Simulation summary

- ZrVCr$_{4}$ (F$\bar{4}$3m): mBEEF formation energy 0.3 eV per atom
- Sc$_{2}$O$_{3}$ (scandium oxide) (Pbcn), same cell size and shape as In$_{2}$O$_{3}$: HSE06 computed band gap 5.3 eV; vs experiment: unstrained Sc2O3 (Ia-3): band gap 5.7 eV
- Au$_{4}$In$_{2}$SnBi$_{3}$Sb$_{2}$ (I$\bar{4}$2m): GGA-PBEsol density of states within about 0.4 eV of the Fermi level 0.423 states/eV per atom, highest zone-centre vibration of the computed cell 137.8 cm⁻¹, energy of mixing from Au2InSn2Sb and Au2InBi2Sb in the P-4m2 structure -1.692 meV/atom
- Zr$_{3}$S$_{3}$Se$_{2}$Te (Cm): r²SCAN+D3(BJ) volume 25 Å³ per atom
- KSrPdAg (Amm2): OFR2 formation energy -0.1 eV per atom
- CaCu$_{2}$Au$_{3}$ (P6/mmm): HISS density of states within about 0.2 eV of the Fermi level 0.335 states/eV per atom
- ordered Si$_{0.25}$Ge$_{0.75}$ (R$\bar{3}$m): r²SCAN lowest optical phonon at the zone centre (negative if imaginary) 58.92 cm⁻¹
- YZr$_{3}$N$_{4}$ (Pm$\bar{3}$m): WC volume 12 Å³ per atom
- Ca$_{3}$SSe$_{2}$ (Immm): GGA-PBEsol volume 24 Å³ per atom
- ZnZrF$_{6}$ (zinc hexafluorozirconate) (R$\bar{3}$): HSE06 formation energy -3.4 eV per atom
- Li$_{4}$ZnN$_{2}$ (R$\bar{3}$m): HSE06 computed smallest direct gap 3.122 eV, hole mass (harmonic mean over directions) 1.108 m_e
- ZrPt2Se4Te2 (P3m1): rVV10 computed band gap 0.0 eV
- NaHgSbS4 (I-4): r²SCAN (remark: without LO-TO splitting) highest zone-center phonon 374 cm⁻¹
- IrCu$_{2}$Al$_{3}$ (P$\bar{3}$m1): mBEEF volume 13 Å³ per atom
- W2O2I3Br5 (P1): rVV10 (remark: doubtful) hole mass (harmonic mean over directions) 0.419 m_e
- Mn$_{2}$OsC$_{6}$As$_{6}$ (P$\bar{3}$1m): SevenNet-l3i5 (machine-learned potential) formation energy 1.3 eV per atom
- Ruddlesden–Popper Sr3Ti2O7 (I4/mmm), -1.6% biaxial strain in the (001) plane: HSE06 computed band gap 3.5 eV; vs experiment: unstrained Sr3Ti2O7 (layered perovskite, I4/mmm): band gap 3.2 eV
- Ca$_{2}$AuAs (Fm$\bar{3}$m): GGA-PBEsol formation energy -1.0 eV per atom
- ordered K$_{0.5}$Rb$_{0.5}$IO$_{3}$ (Pm): GGA-PBEsol (remark: without LO-TO splitting) highest zone-center phonon 763 cm⁻¹
- ZrTi (P-3m1), 4 + 4 superlattice: GGA-PBEsol computed band gap 0.0 eV
- NiAgIn$_{4}$ (P4/mmm): HSE06 volume 22 Å³ per atom
- AgAlP2Se5S (P1): LDA electron effective mass 0.20 electron masses
- PtRhB$_{2}$ (I$\bar{4}$m2), pressurized to 4.5 GPa: HISS+SOC density of states within about 0.2 eV of the Fermi level 0.292 states/eV per atom, mean Fermi velocity 7.033 10⁵ m/s
- ordered MgSe$_{0.5}$Te$_{0.5}$ (R$\bar{3}$m): WC hole mass (harmonic mean over directions) 0.299 m_e, shear modulus (Hill average) 36.04 GPa, Young's modulus (Hill average) 88.18 GPa, elastic constant C11 99.57 GPa, elastic constant C12 28.62 GPa